First-principles data

optB86b-vdW+U gives Cd5ZnSe6 (space group No. 156) a calculated minimum direct band gap of 0.503 eV.
mBJ gives HfSeH2 (space group R3m) (-1.5% biaxial strain in the (0001) plane) a calculated minimum direct band gap of 1.830 eV.
HSE predicts that In3AlAs2Sb2 (space group No. 35) has a calculated minimum direct band gap of 0.528 eV.
vdW-DF-C09 gives RbKPdC2 (space group No. 156) a calculated minimum direct band gap of 1.585 eV.